{"formula": "CH3OH* decomposition to CH2OH* + H* over Rh(211) in the presence of coadsorbed ethylcyclopentadienyl (EtCp) at 1.7 nm⁻²", "case": "in-plane cell area 1.78 nm²", "xc": "harmonic transition-state theory on RPBE//rev-vdW-DF2", "decadic logarithm of the forward rate coefficient in s⁻¹ at 200 °C": 5.4, "decadic logarithm of the forward rate coefficient in s⁻¹ at 300 °C": 6.5, "decadic logarithm of the forward rate coefficient in s⁻¹ at 400 °C": 7.3, "log10 of the reverse reaction rate per site in s⁻¹ at unit coverages and 300 °C": 5.4}